Calculated properties

At the ωB97X-D3(BJ) level, gaseous IO2⁺ (singlet, cation of: iodine dioxide) shows a I-O distance (center to ligand) of 1.775 Å and a O-I-O angle of 107 degrees.

According to ωB97X-D3(BJ), gaseous IO2 (name: iodine dioxide) has a I-O distance (center to ligand) of 1.781 Å and a O-I-O angle of 109 degrees.